Cd2PbSSe2 [#44]
functional: PBEsol
remark: without LO-TO splitting
highest phonon wavenumber at q = 0 (without LO–TO splitting): 239 cm-1

AgYHfMg [#99]
functional: PBEsol
remark: without LO-TO splitting
highest phonon wavenumber at q = 0 (without LO–TO splitting): 204 cm-1